DFT results

## NpCe2Ba3N6 (C2/m, No. 12)
DFT-r2SCAN results
nearest-neighbour Np–N distance: 2.21 angstrom
nearest-neighbour Ce–N distance: 2.48 angstrom
nearest-neighbour Ba–N distance: 2.86 angstrom

## Sn3AuSr2 (Fmmm, No. 69)
DFT-r2SCAN results
nearest-neighbour Au–Sn distance: 2.65 angstrom
nearest-neighbour Sr–Sn distance: 3.60 angstrom

## PuRb2Se3 (C2/m, No. 12)
r2SCAN+rVV10 results
nearest-neighbour Pu–Se distance: 2.85 angstrom
nearest-neighbour Rb–Se distance: 3.25 angstrom

## Zn3Pt2La (P6/mmm, No. 191)
DFT-r2SCAN results
nearest-neighbour Pt–Zn distance: 2.63 angstrom
nearest-neighbour La–Pt distance: 3.15 angstrom

## Fe4OF7 (P21, No. 4)
r2SCAN+U results
nearest-neighbour Fe–O distance: 1.81 angstrom
nearest-neighbour Fe–F distance: 1.96 angstrom

## HfZrBiSb (P-3m1)
r2SCAN+rVV10 results
nearest-neighbour Hf–Sb distance: 2.84 angstrom
nearest-neighbour Zr–Sb distance: 2.85 angstrom
nearest-neighbour Hf–Bi distance: 3.00 angstrom

## K3AcBr6 (P21/c)
r2SCAN+rVV10 results
nearest-neighbour Ac–Br distance: 3.02 angstrom
nearest-neighbour K–Br distance: 3.17 angstrom

## Zn9Ni2La (I41/amd, No. 141)
DFT-r2SCAN results
nearest-neighbour Ni–Zn distance: 2.48 angstrom
nearest-neighbour La–Zn distance: 3.26 angstrom

## MgB12H12 (Cc, No. 9)
r2SCAN+rVV10 results
nearest-neighbour B–H distance: 1.19 angstrom
nearest-neighbour Mg–H distance: 2.07 angstrom

## FeLaO3 (P4mm, No. 99)
r2SCAN+U results
nearest-neighbour Fe–O distance: 1.94 angstrom
nearest-neighbour La–O distance: 2.63 angstrom

## Zn3Au5La2 (Ibam, No. 72)
DFT-r2SCAN results
nearest-neighbour Au–Zn distance: 2.54 angstrom
nearest-neighbour La–Au distance: 3.11 angstrom

## GdLuHg2 (P4/mmm)
DFT-r2SCAN results
nearest-neighbour Lu–Hg distance: 3.10 angstrom
nearest-neighbour Gd–Hg distance: 3.27 angstrom

## Ga5MoSc2 (I4mm, No. 107)
DFT-r2SCAN results
nearest-neighbour Mo–Ga distance: 2.59 angstrom
shortest Ga–Ga distance: 2.60 angstrom
nearest-neighbour Sc–Ga distance: 2.80 angstrom

## In6Rh5 (Immm, No. 71)
DFT-r2SCAN results
nearest-neighbour Rh–In distance: 2.74 angstrom

## SnNiThH2 (P63/mmc, No. 194)
DFT-r2SCAN results
nearest-neighbour Ni–H distance: 1.60 angstrom
nearest-neighbour Ni–Sn distance: 2.53 angstrom
nearest-neighbour Th–H distance: 2.58 angstrom

## Fe2MgP2 (I4/mmm, No. 139)
DFT-r2SCAN results
nearest-neighbour Fe–P distance: 2.20 angstrom
nearest-neighbour Mg–P distance: 2.90 angstrom